Simulation summary

| Compound | Symmetry | Case | Functional | Result |
|---|---|---|---|---|
| CaNiF5 | C2/m | - | r2SCAN+U | E_f -2.87 eV per atom |
| rhombohedral LaOF | R-3m | - | DFT-HSE06 | computed bandgap energy 5.86 eV |
| Ni2B6O11 | C2 | - | r2SCAN+U | volume 8.0 Å³/atom |
| CaMg3CdTe5 | R3m | - | DFT-r2SCAN | magnetic moment 0.00 Bohr magnetons per atom |
| GaI3 | Cmcm | - | r2SCAN+D4 | magnetic moment 0.00 Bohr magnetons per atom |
| Ga3IrSe3 | Pmn2_1 | - | DFT-HSE06 | computed minimum direct energy gap 1.96 eV |
| Y3C4S | P4/mmm | - | DFT-r2SCAN | magnetic moment 0.00 Bohr magnetons per atom |
| Cs5GdS4 | P4_2/nmc | - | DFT-PBE | computed bandgap energy 2.19 eV |
| Fr3AuSn4 | Imm2 | - | DFT-r2SCAN | volume 46.7 Å³/atom |
| BiP6F3 | P-1 | - | r2SCAN+rVV10 | magnetic moment 0.00 Bohr magnetons per atom |
| Tl2ZnSnSe4 | I-42m | - | r2SCAN+rVV10 | E_f -0.57 eV per atom |
| K4MnSbCl3 | P4/nmm | - | DFT-PBE | volume 31.9 Å³/atom |
| MgNiPtGa4 | P4/mmm | - | DFT-r2SCAN | magnetic moment 0.00 Bohr magnetons per atom |
| Os2FeSi | Fm-3m | - | DFT-r2SCAN | magnetic moment 1.01 Bohr magnetons per atom |
| Cr2BeB2 | Immm | - | DFT-r2SCAN | volume 8.1 Å³/atom |
| RbMn2AsS | I4mm | transition: Néel | r2SCAN linear response | spin-wave speed c from linear-response exchange parameters 41.0 km s⁻¹ |